Simulation summary

transition-state theory on r²SCAN+rVV10 run on amorphous Si3N4 with surface densities of 4.3 NH2 and 4.3 NH per nm², reaction N-H* + HfCl4 → N-HfCl3* + HCl at a full inhibitor layer of 1,2,4-triazole (bound by triazole + NH2* → C2H2N3* + NH3; 3.4 per nm²), 1.16 nm² periodic slab, gas held at 10 Pa (remark: not checked against measurements; its edge-sharing tetrahedra may be unusually reactive; one patch of a glass that a learned potential made; the slab has a lower form; with estimated vibrations) finished: lg(r_net / s⁻¹) per site, competing pathways excluded, T = 150 °C = -11.2, lg(r_net / s⁻¹) per site, competing pathways excluded, T = 250 °C = -6.5, lg(r_net / s⁻¹) per site, competing pathways excluded, T = 350 °C = -4.3